Computed values

(11$\bar{2}$8) ZnLaGe surface [P6$_{3}$/mmc, no. 194] by r²SCAN → work function 3.40 eV
Er2Hf2O7 [Fd-3m] by HSE (remark: 4f levels left out) → computed least direct gap 4.44 eV, computed band gap with spin-orbit coupling 4.36 eV
(110) half-Heusler BiPdLa surface by r²SCAN → surface energy 0.96 J/m2
Bi$_{4}$Ba$_{3}$O$_{12}$ [Im$\bar{3}$m, no. 229] by HSE → computed band gap 0.00 eV
Ga3CuTm(112) surface [I4mm] by RPBE (remark: on the Ga side of (112), next to Ga and Tm, at a higher saddle than the lowest, with the bond at 1.36 Å) → transition-state energy for splitting N2 in RPBE 2.141 eV
Ag2HgSiSeS3 [Cm] by r²SCAN → density 5.57 g/cm³, energy above competing phases 29 meV/atom, cohesive energy 3.16 eV/atom
(001) beta-magnesium pyrovanadate surface by r²SCAN → surface energy 0.66 J/m2
Zr$_{2}$MgN$_{3}$ [Pnma, no. 62], chlorine interstitial by r²SCAN → volume that one added Cl atom takes up 23.2 Å³, change of the cell's net moment with one Cl atom added 0.00 μB
CuGeAsTe [R3m, no. 160] by HSE → volume 24.6 Å³/atom
Pt$_{2}$Te$_{3}$ [R$\bar{3}$m, no. 166] by r2SCAN+rVV10 → shear modulus 37 GPa, Young's modulus 92 GPa
WLa$_{6}$O$_{12}$ [R$\bar{3}$, no. 148] by G0W0 with spin-orbit coupling → computed band gap 4.95 eV
Ni3PrGe2(20-21) surface [P6/mmm], slab: large by RPBE → adsorption energy of H by RPBE -0.48 eV, adsorption energy of S by RPBE -1.98 eV, adsorption energy of H less that of S by RPBE 1.50 eV
Hf7N8 [P-1] by r²SCAN → adsorption energy of F by r2SCAN -2.665 eV
Ni$_{2}$BaSi [Pmmn, no. 59] by r²SCAN → density 5.94 g/cm³, energy above competing phases -41 meV/atom, cohesive energy 4.47 eV/atom, states at Fermi level 0.40 per eV per atom
Al$_{8}$Sb$_{7}$N [C2, no. 5] by r2SCAN+rVV10 → bulk modulus 66 GPa
Hf2Mo2C3 [C2/m] by r²SCAN → bulk modulus 223 GPa
Sn$_{7}$Ti$_{3}$O$_{20}$ [Cmmm, no. 65] by HSE → formation energy -2.11 eV/atom
ilmenite-type magnesium metastannate by DD-r2SCANH with spin-orbit coupling → computed band gap 5.99 eV; vs measured: MgSnO3 (phase not stated): optical gap = 3.38 eV (film, direct allowed, spray-deposited from 1:1 Mg:Sn solution, annealed at 500 C, Tauc plot)
GaNi$_{9}$B$_{8}$ [Cmcm, no. 63] by r²SCAN → volume 8.5 Å³/atom
Pd$_{7}$Ni$_{5}$ [C2/m, no. 12] by r²SCAN → volume 13.4 Å³/atom
(10$\bar{1}$1) Sn$_{6}$Mn$_{6}$Sc surface [P6/mmm, no. 191] by RPBE → work function 4.18 eV
MnW$_{5}$B$_{18}$ [P3m1, no. 156] by LDA → computed band gap 0.00 eV
Ti$_{2}$Mn$_{3}$Li$_{3}$O$_{10}$ [P$\bar{1}$, no. 2] by r2SCAN+U → bulk modulus 109 GPa
(130) CuYBaS$_{3}$ surface [Cmcm, no. 63] by the study of adsorption in HSE06 (starting from r2SCAN's structures) → adsorption energy of O by HSE06 1.64 eV, adsorption energy of CO by HSE06 -0.42 eV, adsorption energy of O less that of CO by HSE06 2.06 eV
Ca2SnO4 [Pbam] by GGA-PBEsol → net magnetic moment 0.00 μB/atom
L12 Mn3Sb [Pm-3m] by r²SCAN → formation energy -0.08 eV/atom
(110) Mg$_{4}$EuLa surface [F$\bar{4}$3m, no. 216] by r2SCAN+rVV10 → work function 3.43 eV
Mn$_{2}$K$_{3}$O$_{8}$ [R$\bar{3}$m, no. 166] by HSE → computed band gap 0.19 eV
Sc5Rh4Ge10 [P4/mbm] by r²SCAN → net magnetic moment 0.00 μB/atom
CuHf$_{3}$N [Cmcm, no. 63] by r²SCAN → computed band gap 0.00 eV
AuBiCl$_{6}$ [P$\bar{1}$, no. 2] by r2SCAN+rVV10 → computed band gap 1.87 eV
Sn$_{2}$Te$_{2}$Se [R$\bar{3}$m, no. 166] by optB86b-vdW → formation energy -0.27 eV/atom